Calculated properties

HSE06 predicts that a (110)-oriented surface of Au3In3Sn2 intermetallic (space group Pmm2, No. 25) (9.5 Å thick film) has an electronic density of states near the Fermi level (within about 0.2 eV) of 0.313 states/eV per atom. GGA-PBEsol predicts that a (110)-oriented surface of CrCo4 intermetallic (space group I4/m, No. 87) (7.7 Å thick film) (remark: doubtful) has an electronic density of states near the Fermi level (within about 0.2 eV) of 1.684 states/eV per atom, a spin polarisation of the electronic states near the Fermi level of -31.58 % and a max. atomic spin moment ms of 1.584 μ_B. r²SCAN gives a (10-10)-oriented surface of CoGa2Al6 intermetallic (space group P-62m, No. 189) (17.8 Å thick film) an electronic density of states near the Fermi level (within about 0.2 eV) of 0.302 states/eV per atom. r2SCAN+rVV10 gives a (010)-oriented surface of Ni2AuAgSn4 intermetallic (space group C2/m, No. 12) (8.2 Å thick film) an electronic density of states near the Fermi level (within about 0.2 eV) of 0.627 states/eV per atom.